When ZnCr2Te4 (space group Fd-3m) is calculated with r2SCAN+rVV10, the net moment is 0.86 μB per atom. When PdTeBr2 (space group P-1) (temperature: 300) is calculated with HSE06+D3, the lattice thermal conductivity in its best direction at 300 K by the Boltzmann equation in HSE06 is 3.07 W/(m K), the mean lattice thermal conductivity with one isotope of each element at 300 K by the Boltzmann equation in HSE06 is 1.73 W/(m K), the share of the heat-carrying phonons' scattering that is by four-phonon collisions at 300 K by the Boltzmann equation in HSE06 is 9.0 %, the free path beyond which half of the heat is carried at 300 K by the Boltzmann equation in HSE06 is 16.4 nm, the lattice thermal conductivity along a at 300 K by the Boltzmann equation in HSE06 is 1.54 W/(m K) and the lattice thermal conductivity along b at 300 K by the Boltzmann equation in HSE06 is 2.46 W/(m K).